Ni-Cu-Al compound Ni4Cu3Al (Pmm2), Sn atom occupying an Al lattice site, 1 out of 4 | r2SCAN+rVV10+SOC (remark: doubtful: it includes the strain energy of another functional's geometry) | substitution energy: 1.75 eV
NiAs-type scandium monotelluride (P6_3/mmc), Sb atom occupying a Sc lattice site, 1 out of 18 | MACE-MPA-0 (machine-learned potential) | substitution energy: 3.17 eV
gallium(II) sulfide (R-3m), Te atom occupying a S lattice site, 1 out of 26 | MS-PBEl (remark: doubtful: it includes the strain energy of another functional's geometry) | substitution energy: 0.74 eV
gallium phosphide, Pd atom occupying a Ga lattice site, 1 out of 27 | rVV10 (remark: doubtful: it includes the strain energy of another functional's geometry) | substitution energy: 1.46 eV
TiTa2C2 (C2/c), N substituting for C, 1 in 12 | r2SCAN+D3(BJ)-ATM | substitution energy: -1.38 eV
silver manganese telluride (Ag4Mn3Te8) (R-3m), Cr atom occupying a Mn lattice site, 1 out of 6 | GGA-PBEsol | substitution energy: -0.08 eV
CrB-type scandium monosilicide, Hf atom occupying a Sc lattice site, 1 out of 14 | HSE06 (remark: doubtful: it includes the strain energy of another functional's geometry) | substitution energy: 0.10 eV
Sc-Pd-Au-Ga compound Sc4Pd2AuGa (R-3m), Zn atom occupying a Ga lattice site, 1 out of 4 | r²SCAN | substitution energy: 0.57 eV